At the unimolecular rate theory on ωB97M-V//PBE0-D3(BJ) level, gaseous CH3CH(CH3)NCHCHNC(CH2)CH3 (at 10 Pa with 100 Pa N2 as the bath gas) (remark: this method missed its lab check on main-group rates; faster routes may be missing) shows a decadic logarithm of the maximum total rate coefficient for single-step unimolecular decomposition in s⁻¹ at 100 °C of -22.5, a decadic logarithm of the maximum total rate coefficient for single-step unimolecular decomposition in s⁻¹ at 200 °C of -13.7, a decadic logarithm of the maximum total rate coefficient for single-step unimolecular decomposition in s⁻¹ at 300 °C of -8.0, a decadic logarithm of the maximum total rate coefficient for single-step unimolecular decomposition in s⁻¹ at 400 °C of -3.9 and a temperature for an upper-limit total one-step unimolecular decomposition rate of 0.01 s⁻¹ of 460 °C.

At the unimolecular rate theory on r²SCAN-D4//PBE0-D3(BJ) level, gaseous Al(hfac)I2 (10 Pa in 100 Pa of N2, hfac: hexafluoroacetylacetonate) (remark: the same calculation in ωB97M-V missed its lab check on main-group rates) shows a decadic logarithm of the maximum total rate coefficient for single-step unimolecular decomposition in s⁻¹ at 100 °C of -21.7, a decadic logarithm of the maximum total rate coefficient for single-step unimolecular decomposition in s⁻¹ at 200 °C of -13.6, a decadic logarithm of the maximum total rate coefficient for single-step unimolecular decomposition in s⁻¹ at 300 °C of -8.3, a decadic logarithm of the maximum total rate coefficient for single-step unimolecular decomposition in s⁻¹ at 400 °C of -4.5 and a temperature for an upper-limit total one-step unimolecular decomposition rate of 0.01 s⁻¹ of 490 °C.